triclinic SnGe2SiC2 (P1) / MACE-MPA-0 (machine-learned potential) (remark: doubtful: it relaxed to a cell whose proportions differ from the given one's by over 8%) / bulk modulus: 75 GPa
rhombohedral Ti-V-Mo compound Ti2VMo2 (0001) (R-3m), 9.0-Å-thick slab / GAM (remark: doubtful: it includes the strain energy of another functional's geometry) / surface energy: 2.95 J/m²
orthorhombic strontium palladium copper antimonide Sr2PdCu4Sb3 (C222), substitutional Bi on the Sb site (4-fold site), on 1 of 9 sublattice sites / r²SCAN / substitution energy: 0.58 eV
trigonal Ga4NP3 (P3m1), neutral antisite P on the N sublattice, 32 atoms/cell / r²SCAN / mean outward shift of the defect site's first shell of neighbours: 0.236 Å / largest shift of a host atom: 0.289 Å